r²SCAN run on MgP2TiS6 (space group C2), sheet, 1 layer (remark: not the ground state) finished: electron affinity = 4.3 eV
PBEsol run on InBP2 (space group R3m), (11-20) surface, 5.4 Å film finished: electron affinity = 4.1 eV
PBEsol run on (010)-oriented BaSeS surface (space group Cc, no. 9), t_film = 4.8 Å finished: electron affinity = 3.6 eV
PBEsol run on SiSn (space group P63mc), (11-20) surface, 8.5 Å film, hydrogen-capped finished: electron affinity = 3.3 eV
SCAN run on (100)-oriented ordered InSe0.5S0.5 surface (space group Pmn21, no. 31), t_film = 8.2 Å finished: electron affinity = 4.4 eV
HSE06 run on (100)-oriented PbSn4Se5 surface (space group I4/mmm, no. 139), t_film = 8.6 Å finished: electron affinity = 3.6 eV
r²SCAN run on (11-20)-oriented PbSnSSe surface (space group R3m, no. 160), t_film = 8.4 Å finished: electron affinity = 3.5 eV
PBE run on Cd2HgCl6, neutral Cd vacancy in a sheet, 27-atom supercell finished: electron affinity = 7.7 eV
PBE run on (11-20)-oriented ordered InP0.5Sb0.5 surface (space group R3m, no. 160), t_film = 8.8 Å (remark: doubtful: the smearing may have much effect on the result) finished: electron affinity = 3.9 eV
PBEsol run on (110)-oriented ordered PbSe0.8Te0.2 surface (space group C2/m, no. 12), t_film = 8.2 Å finished: electron affinity = 3.8 eV
vdW-DF-cx run on ordered Hf0.5Zr0.5S2 (space group P2/m, no. 10), 2D slab, 3L finished: electron affinity = 5.4 eV
PBEsol run on BaHCl, (100) film, about 9 Å thick, with Pb for the outermost Ba finished: electron affinity = 2.9 eV
PBE run on (10-10)-oriented Sn3SSe2 surface (space group P-3m1, no. 164), t_film = 14.4 Å finished: electron affinity = 4.2 eV
LDA run on As2Te3 (space group C2/m, no. 12), 2D slab, 2L finished: electron affinity = 4.5 eV
r²SCAN+D3(BJ) run on Sn3Se4S2 (space group P-1, no. 2), 2D slab, 2L finished: electron affinity = 5.2 eV
PBE run on (11-20)-oriented ordered Ga0.4Al0.6As surface (space group R3m, no. 160), t_film = 6.1 Å finished: electron affinity = 4.9 eV
LDA run on LiInBr2I2 (space group P2/m, no. 10), 2D slab, 2L finished: electron affinity = 5.2 eV
PBEsol run on (001)-oriented Na4SnS4 surface (space group P-421c, no. 114), t_film = 6.9 Å finished: electron affinity = 3.8 eV
HSE06 run on (11-20)-oriented ordered Si0.5Ge0.5 surface (space group P-3m1, no. 164), d_slab = 7.9 Å, hydrogen termination finished: electron affinity = 3.1 eV
PBE run on (110)-oriented BC8 Ge surface, d_slab = 7.4 Å, hydrogen termination finished: electron affinity = 3.8 eV
TPSS run on MoSSe, 2D slab finished: electron affinity = 4.2 eV
r²SCAN run on (110)-oriented MgO surface, t_film = 8.8 Å finished: electron affinity = 2.2 eV [experimental value: MgO (Fm-3m): electron affinity = 1 eV]
HSE06 run on Bi2ScSbSe2Te4, neutral Te vacancy (next to 1 Sb and 2 Sc) in a sheet, 20-atom supercell finished: electron affinity = 4.5 eV
HSE06@PBE run on (010)-oriented SnGeSi4 surface (space group Imm2, no. 44), d_slab = 8.0 Å, hydrogen termination finished: electron affinity = 3.3 eV
r²SCAN run on As2Se3 (space group P21/c, no. 14), 2D slab, 3L finished: electron affinity = 4.0 eV
HSEsol run on InGaAsSb (space group Pmm2), (100) surface, 10.9 Å film finished: electron affinity = 4.0 eV
r²SCAN run on (100)-oriented Cd5S2Se2Te surface (space group I-4m2, no. 119), t_film = 6.5 Å finished: electron affinity = 4.0 eV
revPBE run on TiO2(B), (001) slab, t_film = 12.5 Å finished: electron affinity = 4.2 eV [experimental value: TiO2 (rutile, P42/mnm): electron affinity = 4 eV (single crystal, vacuum-reduced n-type, derived using Au work function 4.9 eV, Au Schottky barrier height)]
PBEsol run on (100)-oriented ordered Zr0.5Hf0.5O2 surface (space group I-4m2, no. 119), t_film = 8.0 Å finished: electron affinity = 2.9 eV
LDA run on skippenite (Bi2Se2Te) (space group R-3m), sheet, 1 layer finished: electron affinity = 5.0 eV
HSE06@PBE run on (010)-oriented InGaPAs surface (space group Cm, no. 8), t_film = 6.1 Å finished: electron affinity = 4.5 eV
PBEsol run on CsTlClI (space group P4mm), (110) surface, 17.1 Å film finished: electron affinity = 2.2 eV